DFT results

crystal; symmetry; system; functional; remark; result
AuO2F6; P-1, no. 2; at 3 GPa; r2SCAN+D3(BJ); doubtful: the average over energy may be far from the value at the Fermi level itself, and can even change the other way; density of states within about 0.2 eV of the Fermi level 0.706 states/eV per atom
CdPdO2; P4/mmm, no. 123; -; r2SCAN; -; "density of states within about 0.2 eV of the Fermi level 0.349 states/eV per atom; mean Fermi velocity 3.435 10⁵ m/s"
TaMoN2; P3m1; -; vdW-DF-C09; -; density of states within about 0.2 eV of the Fermi level 0.595 states/eV per atom
Cu3Au3Sn2; P-6m2, no. 187; ε_biax = +1.6% in the (10-10) plane; PBE; -; density of states within about 0.2 eV of the Fermi level 0.269 states/eV per atom
Ru3Pt; Pmm2, no. 25; under uniaxial strain of -0.8% in the [010] direction; r2SCAN; -; "density of states within about 0.2 eV of the Fermi level 1.057 states/eV per atom; mean Fermi velocity 3.885 10⁵ m/s; energy relative to the unstrained cell 1.350 meV/atom; uniaxial stress, positive in tension -3.877 GPa"
W2MoGe3Si3; I4mm; +2% biaxial strain in the (001) plane, other dimensions held; WC; doubtful: the average over energy may be far from the value at the Fermi level itself, and can even change the other way; density of states within about 0.2 eV of the Fermi level 0.166 states/eV per atom
AuBiSe2; P3m1, no. 156; at 4 GPa; PBE; -; density of states within about 0.2 eV of the Fermi level 0.193 states/eV per atom
zinc blende SnGe; -; -; PW91; doubtful; density of states within about 0.2 eV of the Fermi level 0.057 states/eV per atom
Pb4C3Ge; Amm2; +2% uniaxial strain along [001]; r2SCAN; -; density of states within about 0.2 eV of the Fermi level 0.170 states/eV per atom
NbWSe3Te; P3m1; +2.25% biaxial strain in the (0001) plane; PBE+D3(BJ); -; "density of states within about 0.2 eV of the Fermi level 0.569 states/eV per atom; energy relative to the unstrained cell 11.26 meV/atom; mean in-plane stress, positive in tension 3.904 GPa"
Sc2GaAl; Cmmm; -; r2SCAN; -; "density of states within about 0.2 eV of the Fermi level 0.505 states/eV per atom; mean Fermi velocity 3.369 10⁵ m/s"
ZrNb7; P2/m; -2.25% biaxial strain in the (100) plane; optB88-vdW; -; density of states within about 0.2 eV of the Fermi level 1.435 states/eV per atom
Si2CGe; Pm, no. 6; at 4.5 GPa; GFN1-xTB (tight binding); -; density of states within about 0.2 eV of the Fermi level 0.060 states/eV per atom
Zr2Fe; I4/mcm; -; MS2; -; density of states within about 0.2 eV of the Fermi level 0.811 states/eV per atom
TaNbN; Cm, no. 8; under uniaxial strain of -0.8% in the [100] direction; PBE; -; "density of states within about 0.2 eV of the Fermi level 0.376 states/eV per atom; energy relative to the unstrained cell 0.931 meV/atom; uniaxial stress, positive in tension -2.691 GPa"
indium metal; P6/mmm, no. 191; -; PBE; -; "density of states within about 0.2 eV of the Fermi level 0.559 states/eV per atom; mean Fermi velocity 13.01 10⁵ m/s"
Sn3Se4Te2; C2/m, no. 12; at 1.5 GPa; optB88-vdW; doubtful; density of states within about 0.2 eV of the Fermi level 0.298 states/eV per atom
Lu3ScN; Pm-3m, no. 221; at 1.5 GPa; WC; -; density of states within about 0.2 eV of the Fermi level 1.216 states/eV per atom
HfMoN2; P4/mmm; on the lattice of TiMoN2; PBEsol; -; "density of states within about 0.2 eV of the Fermi level 0.530 states/eV per atom; mean Fermi velocity 5.994 10⁵ m/s"
CuSn4; Ccce, no. 68; ε_biax = -3% in the (010) plane; PBEsol; doubtful; "density of states within about 0.2 eV of the Fermi level 0.419 states/eV per atom; energy relative to the unstrained cell 21.12 meV/atom"
C15 YIr2; Fd-3m, no. 227; ε_biax = +1% in the (001) plane; PBE; -; density of states within about 0.2 eV of the Fermi level 0.608 states/eV per atom
LaZn5; P6/mmm, no. 191; -; LDA; -; density of states within about 0.2 eV of the Fermi level 0.407 states/eV per atom
PtPdSi2; P2_1/m, no. 11; ε_biax = -2% in the (010) plane; PBEsol; -; "density of states within about 0.2 eV of the Fermi level 0.212 states/eV per atom; energy relative to the unstrained cell 8.140 meV/atom; mean in-plane stress, positive in tension -4.662 GPa"
Pt3Hg3Ga2; Pmm2, no. 25; -; LAK; -; density of states within about 0.2 eV of the Fermi level 0.306 states/eV per atom
Li2OsFeN6; R-3, no. 148; at 4 GPa; PBE; -; "density of states within about 0.2 eV of the Fermi level 0.560 states/eV per atom; largest spin moment on one atom 1.056 μB; spin polarisation near the Fermi level 26.78 %"
RuIr2; Amm2, no. 38; -; MS2; -; density of states within about 0.2 eV of the Fermi level 0.985 states/eV per atom
In2NAs; P3m1; -; r2SCAN+D4; -; "density of states within about 0.2 eV of the Fermi level 0.159 states/eV per atom; mean Fermi velocity 3.883 10⁵ m/s"
Ca2BiNbO6; P4/mmm, no. 123; -; PBEsol; doubtful; density of states within about 0.2 eV of the Fermi level 0.143 states/eV per atom
Na4AuTl3; P-4m2; -; WC; -; density of states within about 0.2 eV of the Fermi level 0.378 states/eV per atom
WNi; P4/mmm, no. 123; ε_biax = -1.6% in the (001) plane; LDA+SOC; -; "density of states within about 0.2 eV of the Fermi level 0.967 states/eV per atom; mean Fermi velocity 4.059 10⁵ m/s"
Li2ErIn; Fm-3m; -; PBE; doubtful; "density of states within about 0.2 eV of the Fermi level 1.634 states/eV per atom; mean Fermi velocity 1.133 10⁵ m/s"
Ag2PbSnS4; C2/m, no. 12; -; r2SCAN; -; density of states within about 0.2 eV of the Fermi level 0.193 states/eV per atom